DFT results

amorphous InGaZnO_x (In/Ga/Zn molar ratio 2/1/1), O atom (bonded to 3 In; 3.99 Å from the defect) at interstitial H (charge -1; as a hydroxyl; nearest metals Ga at 2.4 Å, Zn at 2.5 Å, In at 2.6 Å, Zn at 2.7 Å and Ga at 3.1 Å) / LAK on r2SCAN geometries (remark: such values missed their lab check; a learned potential made the glass; metals trap two of the electrons, and in HSE06 such forms are almost never as stable as charge +1; includes a lasting rearrangement of the glass; the sign means little, as η is near 1) / ¹⁷O quadrupolar coupling constant C_Q: 4.68 MHz
amorphous InGaZnO4 with a low mass density of 5.53 g cm⁻³, O atom (bonded to 1 In, 1 Ga and 1 Zn; 3.69 Å from the defect) at interstitial H (charge -1; as a hydroxyl; nearest metals Zn at 2.5 Å, Ga at 2.6 Å, In at 2.7 Å, Zn at 2.8 Å and Ga at 3.0 Å) / r²SCAN (remark: such values missed their lab check; a learned potential made the glass; the structure isn't a minimum in HSE06; metals trap two of the electrons, and in HSE06 such forms are almost never as stable as charge +1; includes a lasting rearrangement of the glass) / ¹⁷O quadrupolar coupling constant C_Q: -3.61 MHz / quadrupolar asymmetry: 0.74
amorphous Ga-Zn oxide (Ga:Zn = 1:1), O atom (bonded to 2 Ga and 1 Zn at 1.85 to 1.99 Å), defect-free, quenched sample 1 / HSE06 on r2SCAN geometries (remark: such values missed their lab check; a learned potential made the glass) / ¹⁷O quadrupolar coupling constant C_Q: -5.25 MHz
amorphous InGaZnO_x (In/Ga/Zn molar ratio 4/1/1), O atom (bonded to 3 In and 1 Zn; 3.47 Å from the defect) at interstitial H (charge -1; as H on metal; nearest metals Zn at 1.8 Å, In at 1.8 Å, In at 2.8 Å, Ga at 2.9 Å and In at 3.0 Å) / HSE06 on r2SCAN geometries (remark: such values missed their lab check; a learned potential made the glass; usually not the lowest form at this charge) / ¹⁷O quadrupolar coupling constant C_Q: 2.26 MHz
amorphous InGaZnO_x (In/Ga/Zn molar ratio 2/1/2), O atom (bonded to 3 In and 1 Ga at 1.87 to 2.60 Å), non-defective cell, melt-quench realization 2 / LAK on r2SCAN geometries (remark: such values missed their lab check; a learned potential made the glass) / ¹⁷O quadrupolar coupling constant C_Q: 2.19 MHz
amorphous InGaZnO_x (In/Ga/Zn molar ratio 3/1/2), O atom (bonded to 2 In and 2 Zn; 3.76 Å from the defect) at interstitial H (charge +1; as a hydroxyl; nearest metals In at 2.6 Å, In at 2.6 Å, In at 2.7 Å, In at 3.1 Å and In at 3.3 Å) / HSE06 on r2SCAN geometries (remark: such values missed their lab check; a learned potential made the glass) / ¹⁷O quadrupolar coupling constant C_Q: -3.22 MHz
amorphous In-Ga-Zn oxide (In:Ga:Zn = 1:1:2), O atom (bonded to 1 In and 2 Zn; 2.61 Å from the defect) at an O vacancy holding two H (charge 0; as two H on metals; the missing O was bonded to 2 In and 2 Zn; nearest metals Zn at 2.1 Å, Zn at 2.2 Å, In at 2.2 Å, In at 2.5 Å and Zn at 3.5 Å) / r²SCAN (remark: such values missed their lab check; a learned potential made the glass) / ¹⁷O quadrupolar coupling constant C_Q: 3.78 MHz / quadrupolar asymmetry: 0.20
amorphous InGaZnO_x (In/Ga/Zn molar ratio 1/2/1), O atom (bonded to 1 In, 2 Ga and 1 Zn; 2.53 Å from the defect) at interstitial H (charge +1; as a hydroxyl; nearest metals Ga at 2.4 Å, Ga at 2.4 Å, Zn at 2.4 Å, Ga at 2.7 Å and Zn at 2.8 Å) / HSE06 on r2SCAN geometries (remark: such values missed their lab check; a learned potential made the glass; the sign means little, as η is near 1) / ¹⁷O quadrupolar coupling constant C_Q: -2.80 MHz
amorphous indium-zinc oxide (1:5 In:Zn), O atom (bonded to 4 Zn; 3.43 Å from the defect) at an O vacancy holding one H (charge -1; as H on metal; the missing O was bonded to 4 Zn; nearest metals Zn at 1.8 Å, Zn at 1.9 Å, Zn at 2.1 Å, Zn at 2.7 Å and Zn at 3.1 Å) / r²SCAN (remark: such values missed their lab check; a learned potential made the glass; it may ionize in a larger cell; metals trap two of the electrons, and in HSE06 such forms are almost never as stable as charge +1) / ¹⁷O quadrupolar coupling constant C_Q: 1.29 MHz / quadrupolar asymmetry: 0.87
amorphous gallium-zinc oxide (2:1 Ga:Zn), O atom (bonded to 2 Ga and 1 Zn; 2.82 Å from the defect) at an O vacancy holding one H (charge -1; as H on metal; the missing O was bonded to 3 Ga; nearest metals Ga at 1.8 Å, Ga at 2.4 Å, Ga at 2.5 Å, Ga at 2.6 Å and Zn at 3.0 Å) / HSE06 on r2SCAN geometries (remark: such values missed their lab check; a learned potential made the glass; metals trap two of the electrons, and in HSE06 such forms are almost never as stable as charge +1; the sign means little, as η is near 1) / ¹⁷O quadrupolar coupling constant C_Q: 4.47 MHz
amorphous indium-gallium oxide (1:1 In:Ga), O atom (bonded to 3 Ga; 2.54 Å from the defect) at an O vacancy (charge +2; the missing O was bonded to 2 In and 1 Ga; nearest metals In at 2.2 Å, In at 2.2 Å, Ga at 2.3 Å, Ga at 3.5 Å and Ga at 3.5 Å) / r²SCAN (remark: such values missed their lab check; a learned potential made the glass) / ¹⁷O quadrupolar coupling constant C_Q: 5.18 MHz / quadrupolar asymmetry: 0.15
amorphous In-Ga-Zn oxide (In:Ga:Zn = 5:1:3), O atom (bonded to 3 In and 1 Ga; 3.37 Å from the defect) at interstitial H (charge -1; as a hydroxyl; nearest metals Zn at 2.6 Å, In at 2.8 Å, In at 2.9 Å, In at 3.1 Å and In at 3.1 Å) / HSE06 on r2SCAN geometries (remark: such values missed their lab check; a learned potential made the glass; metals trap two of the electrons, and in HSE06 such forms are almost never as stable as charge +1; includes a lasting rearrangement of the glass; the sign means little, as η is near 1) / ¹⁷O quadrupolar coupling constant C_Q: 3.22 MHz
amorphous indium-gallium oxide (3:1 In:Ga), O atom (bonded to 3 In and 1 Ga; 2.54 Å from the defect) at an O vacancy holding one H (charge -1; as H on metal; the missing O was bonded to 3 In and 1 Ga; nearest metals Ga at 1.6 Å, In at 2.3 Å, In at 2.6 Å, In at 3.0 Å and In at 3.6 Å) / LAK on r2SCAN geometries (remark: such values missed their lab check; a learned potential made the glass; it may ionize in a larger cell; metals trap two of the electrons, and in HSE06 such forms are almost never as stable as charge +1) / ¹⁷O quadrupolar coupling constant C_Q: -2.32 MHz
amorphous InGaZnO_x (In/Ga/Zn molar ratio 1/1/4), O atom (bonded to 2 In and 2 Zn at 1.95 to 2.31 Å), non-defective cell, melt-quench realization 1 / r²SCAN (remark: such values missed their lab check; a learned potential made the glass) / ¹⁷O quadrupolar coupling constant C_Q: 2.61 MHz / quadrupolar asymmetry: 0.89
amorphous Ga2O3, O atom (bonded to 4 Ga; to 3 Ga without the defect; 3.91 Å from the defect) at an O vacancy holding one H (charge +1; as H on metal; the missing O was bonded to 3 Ga; nearest metals Ga at 1.7 Å, Ga at 2.0 Å, Ga at 2.0 Å, Ga at 2.9 Å and Ga at 3.1 Å) / HSE06 on r2SCAN geometries (remark: such values missed their lab check; a learned potential made the glass) / ¹⁷O quadrupolar coupling constant C_Q: -3.34 MHz
In2O3 in the amorphous state, O atom (bonded to 3 In; to 4 In without the defect; 2.45 Å from the defect) at an O vacancy holding one H (charge +1; as H on metal; the missing O was bonded to 3 In; nearest metals In at 1.6 Å, In at 2.2 Å, In at 2.4 Å, In at 3.1 Å and In at 3.8 Å) / LAK on r2SCAN geometries (remark: such values missed their lab check; a learned potential made the glass; includes a lasting rearrangement of the glass) / ¹⁷O quadrupolar coupling constant C_Q: 3.83 MHz